Simulation summary

compound	space group	method	remark	transverse acoustic velocity vT in polycrystalline form [km s⁻¹]	elastic Debye temperature θD [K]
Sc2N	R-3m	DFT (PBEsol)	-	3.637	483.1
TiTaB2	Amm2	hybrid DFT (HSE06)	-	4.796	711.5
VWAuPt	Pmmm	hybrid DFT (HSE06)	-	2.567	346.6
Y2CuIr	P4/mmm	PET-OMAD-S (machine-learned potential)	-	2.094	259.2
BaEu4Sc	P4/mmm	DFT (PBEsol)	-	1.361	134.1
NaFeS2	C2/m	DFT (PBEsol)	not the ground state; doubtful	2.196	277.2
Co4Cu5	I4/mmm	DFT (PBEsol)	-	2.841	427.7
KNaCd2BiAs	Imm2	PET-OMat-S (machine-learned potential)	-	1.235	131.4
BaSrCa2Sn2	Pmn21	PET-MAD-S 1.6 (machine-learned potential)	-	2.090	208.3
PdPt5Ge3	Amm2	DFT (PBEsol)	-	1.612	219.7
MgZnSiS4	Imma	PET-OMat-S (machine-learned potential)	-	3.469	434.5
Ga6PAs5	P3m1	DFT (PBEsol)	-	2.936	345.0